Computed values

Formula  Space group  Method  Remark  Highest phonon wavenumber at q = 0 (without LO–TO splitting) [cm^-1]
Mg2Pb3S3Se2  R-3m  DFT (PBEsol)  without LO-TO splitting  294
Ca2Cl5Rb  Immm, #71  PET-OMAD-S+D3(BJ) (machine-learned potential)  without LO-TO splitting  273
Co3Pd  Pm-3m, #221  DFT (PBEsol)  without LO-TO splitting  241
InS6Ti3  R-3, #148  DFT (PBEsol)  without LO-TO splitting  414
Al3Co3Ni  R3m, #160  MEAM (force field)  doubtful: it relaxed to a cell whose proportions differ from the given one's by over 8%; without LO-TO splitting  315
AlCu2Se2Te  Cmc2_1, #36  DFT (PBEsol)  without LO-TO splitting  352
SrCuBi  P-6m2  PET-OMAD-S (machine-learned potential)  without LO-TO splitting  173
NiAuSn2  Pmmn  SevenNet-l3i5 (machine-learned potential)  without LO-TO splitting  192
Ag2ScZn  Cmcm, #63  PET-OMat-S (machine-learned potential)  without LO-TO splitting  204
CrF6Na  Fm-3m, #225  DFT (PBEsol)  without LO-TO splitting  665
RbAgInCl6  C2  PET-OMat-S (machine-learned potential)  without LO-TO splitting  272
CuIn4Pd  I422, #97  PET-OMAD-S (machine-learned potential)  without LO-TO splitting  189
Hf3Mn2Pd  P4/mmm, #123  DFT (PBEsol)  without LO-TO splitting  246
La3Rh2In3  P-62m  PET-OMat-S (machine-learned potential)  without LO-TO splitting  131
KCoCl3  P63/mmc  MACE-MPA-0 (machine-learned potential)  without LO-TO splitting  258
Hg4MgSTe4  I-4m2, #119  PET-OMAD-S (machine-learned potential)  without LO-TO splitting  265